hexagonal BN, Si(B)–Be(B), at the measured lattice, charge +1, spin 1/2, about C1 symmetry, nucleus: B with 3 N at 1.43 to 1.45 Å, 1.45 Å from the atom with the most spin; HSE06; quadrupole coupling eQVzz/h of ¹¹B 3.67 MHz; field-gradient asymmetry η 0.16; net spin on the atom (in its Voronoi cell) -0.018 electrons; net s spin on the atom (in its PAW sphere) -0.005 electrons; net p spin on the atom (in its PAW sphere) -0.022 electrons